DFT results

Al3Ti [I4/mmm], Cu on Al's site, the 2b Al site, D022 structure | DFT (r2SCAN) (remark: not checked against measurements) | defect formation energy relative to the lowest-energy Cu site at the Al-rich limit where a native defect becomes spontaneous: 1.45 eV | defect formation energy relative to the lowest-energy Cu site at the Ti-rich limit where a native defect becomes spontaneous: 0.38 eV | defect formation energy relative to the lowest-energy Cu site, with chemical potentials halfway between their extremes: 0.38 eV